According to GFN1-xTB (tight binding), orthorhombic Nb8Pt in No. 69 has an average volume per atom of 18.4 A^3/atom. According to PET-OMAD-S (machine-learned potential), trigonal Zr4CSb2As in No. 164 has an average volume per atom of 19.4 A^3/atom. According to DFT-r2SCAN, cubic LiCu3 in No. 221 has an average volume per atom of 11.6 A^3/atom. According to DFT-PBEsol, hexagonal Mg3Y3Ir2Au in No. 189 has an average volume per atom of 20.6 A^3/atom.